Calculations on an α-In2Se3-type monolayer of Ga2Se3 (at -1% biaxial strain, in a form with sixfold metals and the middle anion moved along a lattice vector, on the polar form's lattice) with r2SCAN+rVV10 (remark: not checked against measurements) yield an energy relative to the polar form of 53.34 meV per 5-atom cell.
Calculations on ML α-In2Se3 (at +2% biaxial strain, in a form with sixfold metals and the middle anion moved along a lattice vector, on the polar form's lattice) with r2SCAN+rVV10 (remark: not checked against measurements) yield an energy relative to the polar form of 60.64 meV per 5-atom cell.
With r2SCAN, we obtain for an α-In2Se3-structured In2S3 single layer (in a form that is polar, but stacked as AbBaC, on the polar form's lattice) (remark: not checked against measurements) an energy relative to the polar form of 4.51 meV per 5-atom cell.
With PBEsol, we obtain for an α-In2Se3-structured Ga2S3 single layer (at +4% biaxial strain, in a form with sixfold metals and the middle anion centred (AbCaB), on the polar form's lattice) (remark: not checked against measurements) an energy relative to the polar form of 521.28 meV per 5-atom cell.